{"formula": "La2NBr3", "sg": "Ibam, No. 72", "case": "under 3 GPa", "xc": "r2SCAN meta-GGA", "average volume per atom [Å³/atom]": 26}
{"formula": "FeVO4", "sg": "Cmmm", "xc": "PBEsol+U", "calculated energy gap [eV]": 0.0, "experiment": "FeVO4 (P-1): optical gap 2.1 eV"}
{"formula": "ZnCdO2", "sg": "P3m1, No. 156", "case": "shear strain of +3% between the [0001] and [1-100] directions", "xc": "DFT (PBE)", "calculated energy gap [eV]": 0.0}
{"formula": "Ga2ScYN4", "sg": "Cm, No. 8", "xc": "HSE06 hybrid DFT", "calculated energy gap [eV]": 2.3}
{"formula": "Ni2PClBr2", "case": "atomically thin sheet, in-plane uniaxial ε = -1.5%, ⊥ shortest lattice translation", "xc": "MACE-MPA-0 (machine-learned potential)", "E_strained − E_unstrained [meV per atom]": 0.547, "in-plane uniaxial stress (+ tensile, − compressive) [N/m]": -0.429}
{"formula": "BAl3As4", "sg": "Amm2, No. 38", "xc": "DFT (PBEsol)", "electron effective mass [m₀]": 0.13}
{"formula": "Nb2Hg2O7 pyrochlore", "case": "(001)-plane biaxial strain: -0.5%", "xc": "DFT (PBEsol)", "remark": "without LO-TO splitting", "maximum zone-center phonon frequency (no LO-TO splitting) [cm⁻¹]": 868}
{"formula": "LiI", "sg": "Fm-3m, No. 225", "xc": "DFT (PBE)", "bulk elastic modulus [GPa]": 19, "experiment": "bulk modulus 18.8 GPa (NaCl type)"}